Simulation summary

At the r2SCAN on r2SCAN+rVV10 geometries level, reacted COS (split into CO (on Rh) and S (on Rh)) on bare Rh(111) (coverage 1.01 per nm²) (remark: other products may be lower) shows a work function with the adsorbate of 5.56 eV.
At the r2SCAN on r2SCAN+rVV10 geometries level, reacted XeF2 (split into Xe (with no bond to the surface) and 2 × F (on Ti)) on (111) face of TiN with a full O adlayer, one-third H-capped, occupying the positions of the missing next N layer (surface coverage 1.08 nm⁻²) (remark: an idealized termination; other products may be lower) shows a work function with the adsorbate of 4.41 eV.
At the r2SCAN on r2SCAN+rVV10 geometries level, intact adsorbed SiMe3(NHSiMe3) on clean W(110) (surface coverage 0.88 nm⁻²) (remark: at best metastable, as a reacted form is lower) shows a work function with the adsorbate of 3.41 eV.
At the r2SCAN on r2SCAN+rVV10 geometries level, reacted AlHMe2 (split into CH4Al (on O and Ru) and CH3 (on Ru)) on (2×2)-O_hcp/Ru(0001) at θ_O = 0.25 (surface coverage 0.99 nm⁻²) (remark: other products may be lower) shows a work function with the adsorbate of 4.56 eV.
According to r2SCAN on r2SCAN+rVV10 geometries, intact adsorbed CpH on clean Ir(111) (surface coverage 0.98 nm⁻²) has a work function with the adsorbate of 4.59 eV.
According to r2SCAN on r2SCAN+rVV10 geometries, reacted SiH2I2 (split into H2ISi (on Cu) and I (on Cu)) on clean Cu(111) (surface coverage 1.14 nm⁻²) (remark: other products may be lower) has a work function with the adsorbate of 4.50 eV.
At the r2SCAN on r2SCAN+rVV10 geometries level, intact adsorbed MeNH2 on pristine RuAl (110) facet (surface coverage 1.00 nm⁻²) shows a work function with the adsorbate of 3.81 eV.
According to r2SCAN on r2SCAN+rVV10 geometries, intact adsorbed MoO2Cl2 on p(2×1)-O/Mo(110) (0.5 ML, threefold hollow) (surface coverage 0.89 nm⁻²) (remark: partly dissociated, with a bond stretched by over 18%) has a work function with the adsorbate of 5.62 eV.
According to r2SCAN on r2SCAN+rVV10 geometries, reacted SiMe3Cl (split into C2H6Si (on Co), CH3 (on Co) and Cl (on Co)) on clean Co(0001) (surface coverage 1.19 nm⁻²) (remark: other products may be lower) has a work function with the adsorbate of 4.13 eV.
At the r2SCAN on r2SCAN+rVV10 geometries level, reacted MoF6 (split into F4Mo (on Co and Si) and 2 × F (on Si)) on pristine CoSi₂(111) terminated by a complete Si–Co–Si triple layer (surface coverage 0.91 nm⁻²) (remark: other products may be lower) shows a work function with the adsorbate of 5.49 eV.
According to r2SCAN on r2SCAN+rVV10 geometries, reacted CF (split into C (on Al and Ni) and F (on Al)) on pristine NiAl (110) facet (surface coverage 1.08 nm⁻²) (remark: other products may be lower) has a work function with the adsorbate of 5.37 eV.
At the r2SCAN on r2SCAN+rVV10 geometries level, reacted CO (turned into CNO (with N from the slab, on Ta)) on clean c-TaN(100) with a distorted structure (surface coverage 0.65 nm⁻²) (remark: the thin slab distorts; the surface is metastable, as it has a lower form; includes a rearrangement of the slab; other products may be lower) shows a work function with the adsorbate of 3.52 eV.